Simulation summary

| crystal | space group | case | theory | remark | electron effective mass m* [m_0] |
|---|---|---|---|---|---|
| LiCaLuF6 | P3 | - | PBEsol | - | 0.55 |
| Li₂GeTe₃ | P1 | - | r2SCAN | - | 0.76 |
| H4SnNCl3 | R3 | on the lattice of H4SnNBr3 | PBEsol | - | 0.79 |
| CoCu3C6N6 | P-31m | on the lattice of CoAg3C6N6 | revTPSS | - | 2.40 |
| BiInRb₂Br₆ | R3 | - | r2SCAN | - | 0.43 |
| Zn₃Hg₂PbSe₆ | Pmm2 | - | r2SCAN | - | 0.13 |
| Sc3O4Br | P4/mmm | - | PBEsol | - | 1.02 |
| Cd₂Pb₃S₅ | I4/mmm | - | PBEsol | - | 0.24 |
| AgNa2AsS4 | Pmn21 | - | r2SCAN | - | 0.36 |
| ordered Mg₀.₆Hg₀.₄Te | I4̄m2 | - | mTASK | - | 0.24 |
| CoAgCl₃ | Cmc2₁ | - | rev-vdW-DF2 | - | 2.26 |
| MnTiF6 | Fm-3m | -1.5% biaxial strain in the (111) plane | r2SCAN | doubtful | 3.37 |
| Be₂BO₃H | R3̄c | +3% biaxial strain in the (0001) plane | r2SCAN | - | 1.46 |
| Se₂S | C2 | - | LDA | - | 0.28 |
| Zn₇SrO₈ | P3m1 | - | r2SCAN | - | 0.21 |
| TiZnN₂ | P3m1 | - | rVV10 | - | 1.70 |